Calculated properties

crystal & space group & case & method & remark & result & measured \\
\hline
TiPtS$_{2}$Se$_{2}$ & P$\bar{3}$m1, trigonal & P = 6 GPa & rev-vdW-DF2 & - & computed band gap 0.00 eV & - \\
Cu2Sb-type MnGeAl & P4/nmm, tetragonal & - & DFT (r2SCAN) & - & formation energy 0.18 eV/atom & - \\
HfPd$_{5}$ & Cmmm, orthorhombic & - & DFT (PBEsol) & - & volume 15.2 Å³/atom & - \\
Ta$_{2}$ZnAl & Amm2, orthorhombic & biaxially strained by +3% in the (001) plane & DFT (PBEsol) & - & volume 16.6 Å³/atom & - \\
TlZnRhI6 & P312 & on the lattice of TlCdRhI6 & revPBE0 & - & computed smallest direct gap 2.961 eV & - \\
Ti3Si4C7 & R3m & - & DFT (r2SCAN) & - & static dielectric constant 17.1 & - \\
Ta$_{4}$NbN$_{5}$ & P$\bar{6}$m2, hexagonal & - & DFT (LDA) & - & density of states within about 0.2 eV of the Fermi level 0.050 states/eV per atom & - \\
Zr$_{2}$AgZn$_{6}$ & P6/mmm, hexagonal & - & DFT (PBEsol) & - & elastic constant C33 148.5 GPa; elastic constant C44 48.26 GPa; Poisson's ratio (Hill average) 0.292; longitudinal speed of sound in a polycrystal 4.744 km/s; transverse speed of sound in a polycrystal 2.570 km/s; elastic Debye temperature 339.0 K & - \\
BaZnAlSi2 & I-4m2 & - & rev-vdW-DF2 & - & volume 21.3 Å³/atom & - \\
La2AsBi & R-3m & - & hybrid DFT (HSE06) & - & volume 32.8 Å³/atom & - \\
nickel disulfide & P$\bar{3}$m1, trigonal & - & r2SCAN+rVV10 & - & density 4.319 g/cm³; mean distance to the nearest neighbour 2.252 Å; lattice constant a 3.345 Å; mean distance from the S site to its 3 nearest neighbours 2.252 Å & NiS2 (Pa-3): density = 4.45 g/cm³ (pycnometry) \\
Zr2SiN & R-3m & - & DFT (LDA) & - & lowest optical phonon at the zone centre (negative if imaginary) 140.9 cm⁻¹ & - \\
NaMgHgSb & F-43m & - & PET-OMAD-S (machine-learned potential) & without LO-TO splitting & highest zone-center phonon frequency 180 cm-1 & - \\
L10 VIr & - & +1% biaxial strain parallel to (100), zero out-of-plane strain & hybrid DFT (HSE06) & - & lowest optical phonon at the zone centre (negative if imaginary) 165.9 cm⁻¹ & - \\
NdFeSi3 & Fmm2 & - & DFT (PBEsol) & - & computed band gap 0.00 eV & - \\
La$_{2}$GaAl$_{2}$Ge & P$\bar{6}$m2, hexagonal & - & DFT (r2SCAN) & without LO-TO splitting & highest zone-center phonon frequency 347 cm-1 & - \\